At the HSE level, CaGeO₃ (space group P-1) shows a calculated bandgap of 5.2 eV. According to r2SCAN shifted to the HSE06 gap, Bi₂O₃ (space group Pbcn) has a static refractive index n(0) of 2.30, a clamped-ion dielectric permittivity ε(∞) of 5.30, a real part of the complex refractive index at 589 nm of 2.41, a long-wavelength Δn of 0.128, a refractive-index anisotropy at 589 nm of 0.157 and a V_d of 16. Measurements on Bi2O3 (P21/c) find a refractive index of 2.45 (at 589 nm). At the r²SCAN level, Pt₆La₂BSb (space group Cm) shows a zz component of the B electric-field-gradient tensor in its principal axis system of 0.92 ×10²¹ V/m², a η_Q(B) of 0.76, an abs(C_Q) for B of 0.902 MHz, a highest ν_NQR(B) of 0.492 MHz, a zz component of the Sb electric-field-gradient tensor in its principal axis system of -3.74 ×10²¹ V/m² and a η_Q(Sb) of 0.18. According to r2SCAN+rVV10, Bi₄Ca₁₂PN₃ (space group Im-3m) has a zz component of the Bi electric-field-gradient tensor in its principal axis system of -8.96 ×10²¹ V/m², a η_Q(Bi) of 0.00, an abs(C_Q) for Bi of 91.5 MHz, a highest ν_NQR(Bi) of 15.2 MHz, a zz component of the P electric-field-gradient tensor in its principal axis system of 0.00 ×10²¹ V/m² and a zz component of the N electric-field-gradient tensor in its principal axis system of -1.73 ×10²¹ V/m². At the r2SCAN+rVV10 level, PaCaBr₆ (space group C2/m) shows a μ_Pa of 0.97 μ_B. At the r²SCAN level, TaFe4Ag (space group F-43m) shows a μ_0M_s of 1.24 T and an electron spin polarisation at ε_F of -60 %. At the r²SCAN level, Zr5Ga3O (space group P63/mcm) shows a K_0 of 136 GPa. According to r2SCAN+U shifted to the HSE06 gap, post-perovskite NiNaF₃ has a static refractive index n(0) of 1.48, a clamped-ion dielectric permittivity ε(∞) of 2.20, a real part of the complex refractive index at 589 nm of 1.49, a long-wavelength Δn of 0.015, a refractive-index anisotropy at 589 nm of 0.016 and a V_d of 75. Measurements on NiNaF3 (Pnma) find a refractive index of 1.462 (at 589 nm). At the r2SCAN+rVV10 level, Ca3SnI8 (space group R-3m) shows a zz component of the Sn electric-field-gradient tensor in its principal axis system of 0.65 ×10²¹ V/m² and a η_Q(Sn) of 0.00. At the r²SCAN level, Cu₃Ba₂O₄F₂ (space group I4/mmm) shows a N_v at 300 K of 8.8e+19 per cm³, a ΔE to next VB (same spin) of 0.98 eV and a depth of the opposite-spin valence-band top below the VBM of 0.59 eV. At the r²SCAN level, Al₃Au₆Eu₂ (space group R-3c) shows a net spin moment of 1.3 μ_B/atom. According to r²SCAN, Pt₂SrO₄ (space group I4₁/a) has a plasma frequency of 2.22 eV, a v_F,rms of 2.29 ×10⁵ m/s, a figure of merit ρ_0λ of 25.1 ×10⁻¹⁶ Ω m², a smallest principal plasma frequency of 1.94 eV, a max. plasma freq. of 2.34 eV and a ρλ along the most favorable axis of 24.5 ×10⁻¹⁶ Ω m².